Calculated properties

La8Ag2Al intermetallic (C2/m) | PET-OMAD-S (machine-learned potential) | bulk elastic modulus: 38 GPa
RhNiCu2 (R-3m) | GGA-PBEsol | bulk elastic modulus: 211 GPa